- Ag2B2SSe3(100) surface in C2, #5, film thickness 13.5 Å: vdW-DF-cx electron affinity 3.78 eV
- LaYCrN4(100) surface in P2_1/m, #11, film thickness 10.5 Å: OFR2 electron affinity 3.82 eV